Crystal, Space group, Case, Functional, Calculated band gap [eV]
MoS2, -, "sheet, +1.6% uniaxial strain in its plane, at right angles to a shortest lattice vector, other dimensions held", HSE06@PBE, 2.3
tantalum niobium molybdenum phosphide TaNbMo2P4, "P3m1, trigonal", +5.4% shear strain between [1-100] and [0001], AM05, 0.0